Calculated properties

crystal, case, method, remark, mean In–N_ring bond distance [angstrom], In–N(ligand amine) distance (mean) [angstrom], mean In–O_carboxyl distance [angstrom], average In–OH₂ bond length [angstrom], "hydrogen-bond number N_HB (donor: solute, acceptor: outer waters)", number of H-bonds accepted from outer-shell waters
aqueous [In(C6H8N3O2)(H2O)3]²⁺, "octahedral, singlet, ligand bound by 1 amine N, 1 carboxyl O and 1 ring N, protonated at ring N; ligand, in any protonation state: L-histidinate", B3LYP-D4/C-PCM with 12 explicit outer waters, a structure keeps a stray imaginary mode, 2.230, 2.241, 2.247, 2.192, 8, 1